Task: estimate the r²SCAN+rVV10//rev-vdW-DF2 result for the reaction CH3CH(CH3)OH* → CH3CH(CH3)O* + H* on Co(0001) (remark: not checked against measurements).
Answer: reaction energy (each species adsorbed separately) -1.15 eV

Q: What does optB88-vdW//rev-vdW-DF2 give for the dissociation of adsorbed SiI$_4$ into adsorbed SiI$_3$ and I on the Si/Ti-terminated Ti$_5$Si$_3$(0001) surface (remark: not checked against measurements; the program warned about an electronic state)?
A: The reaction energy (each species adsorbed separately) is -3.36 eV.

Q: What does HSE06-D3(BJ)//r²SCAN+rVV10 with a ωB97M-V cluster correction give for the reaction O-InMe2* + H2O2 → O-InMe(OMe)* + H2O (oxidant's insertion; following O-H* + InMe3 → O-InMe2* + CH4; the grafted In is bonded to one O and one OH of the surface) on low-cristobalite SiO$_2$(101) carrying 4.9 single (Q³) SiOH groups per 100 Å² (1.63 nm² cell) (remark: not checked against measurements; other bonds change too)?
A: The reaction energy (from the separated reactants to the separated products) is -2.77 eV, the reaction energy (from the separated reactants to the adsorbed products, before desorption) is -3.33 eV and the desorption energy of the gaseous product is 0.56 eV.

Q: What does optB88-vdW//rev-vdW-DF2 give for the reaction SiHCl2* → SiCl2* + H* on Mo/Si-terminated tetragonal MoSi2(110) (remark: not checked against measurements)?
A: The reaction energy (each species adsorbed separately) is 0.12 eV.

Task: estimate the optB88-vdW//rev-vdW-DF2 result for the reaction CHC* → CH* + C* on Al-terminated D023-ZrAl3(110) (remark: not checked against measurements).
Answer: reaction energy (each species adsorbed separately) -0.14 eV

Q: What does rev-vdW-DF2 give for the dissociation of adsorbed CH$_3$CH$_2$OH into adsorbed CH$_3$CHOH and H on CH$_2$CHCH$_2$-precovered Mo(110) (2.7 CH$_2$CHCH$_2$ per nm²) (1.12 nm² cell) (remark: not checked against measurements)?
A: The reaction energy (each species adsorbed separately) is -0.30 eV.

Task: estimate the r²SCAN+rVV10//rev-vdW-DF2 result for Si$_2$H$_6$* + F* → SiH$_3$SiH$_2$* + HF* on Rh(111) (9.9 F/nm² precoverage) (1.01 nm² cell) (remark: not checked against measurements; it may split as it lands; an adsorbed state may be short-lived; the slab's lower magnetic state isn't used).
Answer: reaction energy (each species adsorbed separately) -1.69 eV

Task: estimate the r²SCAN+rVV10//rev-vdW-DF2 result for the reaction BH2OC(CH3)(CHC(CH3)(O))* → BHOC(CH3)(CHC(CH3)(O))* + H* on Ir(100) (remark: not checked against measurements; a bond is so stretched that an adsorbate may be little more than its pieces; a lower, chelated state may have been missed).
Answer: reaction energy (each species adsorbed separately) -0.61 eV

Task: estimate the rev-vdW-DF2//r²SCAN+rVV10 result for the etch step (*Si)2SiI2 + I(g) → (*Si)SiI3 + *Si• (I• breaking the Si-Si back bond; once the site has reacted with 1 HI) on Si(100)-(2×1), with one H on each dimer atom (1.18 nm² cell) (remark: not checked against measurements; its electronic state is in doubt; without the halogen atom's spin-orbit coupling).
Answer: reaction energy (from the separated reactants to the product) -0.79 eV

Task: estimate the r²SCAN+rVV10//rev-vdW-DF2 result for the reaction Al(N(CH3)2)Cl* → AlCl* + N(CH3)2* on Al/Cu-terminated θ-CuAl2(101) (remark: this method puts whole depositions too far uphill).
Answer: reaction energy (each species adsorbed separately) 0.18 eV

Q: What does rev-vdW-DF2 give for the surface reaction Al(N(CH$_3$)$_2$)(ads) + H(ads) → Al(ads) + HN(CH$_3$)$_2$(ads) on RuAl(110) with Al/Ru termination (remark: this method puts whole depositions too far uphill)?
A: The reaction energy (each species adsorbed separately) is 0.37 eV.

Task: estimate the RPBE//rev-vdW-DF2 result for the reaction cyclo[C(CH3)CH2CH2CHCH]* → MeCpH* + H* on Si-terminated ZrSi2(021) (axes c < a < b) (MeCpH: 1-methylcyclopentadiene) (remark: not checked against measurements).
Answer: reaction energy (each species adsorbed separately) 0.24 eV

Task: estimate the r²SCAN+rVV10//rev-vdW-DF2 result for H$_2$O* → OH* + H* on Ru(0001) precovered with 1.3 hfac nm⁻² (1.59 nm² cell, hfac: hexafluoroacetylacetonate) (remark: not checked against measurements).
Answer: reaction energy (each species adsorbed separately) -0.13 eV

Task: estimate the HSE06-D3(BJ)//r²SCAN+rVV10 result for the reaction CH3* + H* → CH4(g) (recombinative desorption) at two top atoms that face each other across a trough (Al-CH3 and Sb-H) on otherwise clean AlSb(110) (1.61 nm² cell) (remark: not checked against measurements).
Answer: reaction energy (to the separated products) -0.46 eV, reaction energy (to the adsorbed products, before desorption) -0.70 eV and desorption energy of the gaseous product 0.24 eV

Task: estimate the r²SCAN+rVV10//rev-vdW-DF2 result for the reaction HfH(cyclo[CCHCHCHCH])Cl* → HfHCl* + cyclo[CCHCHCHCH]* on Hf/N-terminated HfN(100) (remark: this method puts whole depositions too far uphill).
Answer: reaction energy (each species adsorbed separately) 1.51 eV

Q: What does r²SCAN+rVV10 give for the reaction Ga-O + H2O → Ga-OH + H-O of one molecule with one Ga-O bond in a-InGaZnO$_4$ (at one 1.91 Å bond picked for a low transition state, with the attacked Ga bonded to 5 O, and the leaving O to 2 Ga and 1 In at angles of 104° and 105° to the bond) (remark: this method missed its lab check on reaction energies; a learned potential made the glass; other bonds change too; the search is unsure in glasses with a metal)?
A: The reaction energy (from the free gas and the empty glass, negative if favourable) is -0.67 eV.